{"formula": "perovskite GdScO3", "case": "-3% [001] uniaxial strain, lateral dimensions fixed", "xc": "DFT-PBEsol", "mean distance to the nearest neighbour [Å]": 2.093, "shortest distance from Gd to its first shell of neighbours [Å]": 2.219, "longest distance from Gd to its first shell of neighbours [Å]": 2.819}